Calculated properties

Q: What does r²SCAN give for hexagonal Ti$_{6}$PtTe$_{2}$ in P$\bar{6}$2m?
A: The enthalpy of formation is -0.63 eV per atom.

Q: What does SG4 give for orthorhombic Pd$_{4}$Ag$_{3}$AuZn$_{2}$ in Amm2?
A: The enthalpy of formation is -0.30 eV per atom.

Q: What does PET-MAD-S 1.6 (machine-learned potential) give for orthorhombic Mg$_{2}$ZnS$_{2}$Se in Cmc2$_{1}$?
A: The enthalpy of formation is -1.39 eV per atom.

Task: estimate the PBEsol result for orthorhombic K$_{5}$H$_{4}$F in Immm.
Answer: enthalpy of formation -0.72 eV per atom